Formula  Symmetry  System  Method  Remark  Result
TaNi4Al5  P4/mmm  -  r2SCAN meta-GGA  -  ΔH_f -0.61 eV per atom
CsHg2TlSe4  I222  -  mTASK  -  orientationally averaged effective hole mass (harmonic average) 1.487 m_0; median of the energy distribution of optical transitions 5.405 eV
(100)-oriented Rh4Pt5 surface  I4/mmm  8.2 Å slab  TASK  -  E_vac − E_F 4.24 eV
Y3PSbAs  C2/m  -  r2SCAN meta-GGA  -  mean nearest-neighbour (NN) distance of antimony for a coordination number of 6 3.024 angstrom; mean nearest-neighbour (NN) distance of arsenic for a coordination number of 6 2.958 angstrom
(110)-oriented tetragonal silver gallium sulfide surface  -  8.0 Å slab  r2SCAN meta-GGA  -  ionization energy 6.16 eV
Tl2PdHg2Cl8  C2/m  substitutional cadmium impurity at the thallium site (Cd_Tl), sublattice concentration 1/4  PBEsol+DMFT  -  long-time d-shell moment in the paramagnet (maximum over sites) 0.668 μB; max. d-shell μ_inst 0.870 μB
MgHfPt2Bi2  Fdd2  -  DFT-LDA  -  calculated E_LUMO − E_HOMO 0.000 eV
IrNiO4  I4_1md  -  HSE06 hybrid DFT  -  DOS within ~0.4 eV of E_F 0.189 states/eV per atom; DOS spin polarization near E_F 45.09 %; largest single-site spin moment (m_max) 1.213 μB
Hf2VS4Se2  P-3m1  neutral antisite hafnium on the vanadium sublattice (Hf_V), 36-atom supercell  r2SCAN+D3(BJ)  -  mean radial displacement of the defect's first coordination shell (positive outward) 0.099 angstrom; max. displacement of host atoms 0.099 angstrom
ZrTi2PdO  I4/mcm  substitutional carbon impurity at the oxygen site (C_O), sublattice concentration 1/6  GGA-PBEsol  -  substitution energy 3.61 eV
YIn6  -  (100) film, about 10 Å thick, with Sn for the outermost In  vdW-DF3-opt1  -  E_vac − E_F 4.39 eV
MgSiPAs  Cc  -  r2SCAN meta-GGA  -  orientationally averaged effective hole mass (harmonic average) 0.318 m_0
Ti6CuGa2  P-62m  -  PET-MAD-S 1.6 (machine-learned potential)  -  lowest optical phonon frequency at Γ (imaginary shown as negative) 114.5 cm⁻¹
(010)-oriented Na3LiWO5 surface  P-1  11.4 Å slab  N12-SX  doubtful: it includes the strain energy of another functional's geometry  surface energy 0.83 J/m^2
Fe3Pt2Ni  P4/mmm  (110) surface, 7.5 Å film  HISS  -  E_vac − E_F 4.62 eV
SnSb3  Pmm2  neutral hydrogen at an interstitial site (H_i), 32-atom supercell  r2SCAN meta-GGA  -  max. displacement of host atoms 0.724 angstrom
(010)-oriented TiAu9 surface  C2/m  8.0 Å slab  HSE06 hybrid DFT  -  DOS within ~0.2 eV of E_F 0.427 states/eV per atom
LaInAl  Pnma  -  r2SCAN meta-GGA  -  ΔH_f -0.57 eV per atom
dimolybdenum nitride (Mo2N)  Pmmn  neutral missing nitrogen atom (v_N), N-rich environment, 24 atoms per supercell  r2SCAN meta-GGA  -  formation energy E_f 1.87 eV
α-PbO2-type calcium chloride  -  substitutional scandium impurity at the calcium site (Sc_Ca), sublattice concentration 1/8  LMBJ  -  net spin magnetization integrated over the cell 1 μB; largest single-site spin moment (m_max) 0.838 μB
CaAg2GaS4  I-42m  -  GGA-PBEsol  without LO-TO splitting  maximum zone-center phonon frequency (no LO-TO splitting) 346 cm⁻¹
Mg4Pd5Sn6  Cm  -  r2SCAN+SOC  -  DOS within ~0.4 eV of E_F 0.379 states/eV per atom
MoSi2-type Cr2Al  -  substitutional gallium impurity at the aluminum site (Ga_Al), sublattice concentration 1/9  GGA-PBEsol  -  substitution energy 0.16 eV
HfSnGe2O8  Cmmm  -  DFT-LDA  -  calculated widest DOS gap near the Fermi level E_F 1.884 eV; calculated E_LUMO − E_HOMO 1.884 eV